Calculated properties

| crystal | space group | case | theory | remark | result |
|---|---|---|---|---|---|
| α-Al2O3 | R-3c | Zr on Al's site next to interstitial H, charge -2, spin 1, about C3 symmetry, nucleus: O with 4 Al at 1.84 to 2.00 Å, 3.21 Å from the atom with the most spin, mean of 3 alike | r²SCAN on HSE06 geometries | - | quadrupole coupling eQVzz/h of ¹⁷O 2.12 MHz; net spin on the atom (in its Voronoi cell) 0.027 electrons |
| monoclinic HfO2 | P21/c | Zr on Hf's site next to interstitial Cu, charge +2, spin 1/2, about C1 symmetry, nucleus: O with 1 Cu at 1.91 Å, 2 Hf at 2.15 to 2.18 Å and 1 Zr at 2.23 Å, 1.91 Å from the atom with the most spin | r²SCAN on HSE06 geometries | the sign means little, as η is near 1 | quadrupole coupling eQVzz/h of ¹⁷O -3.49 MHz |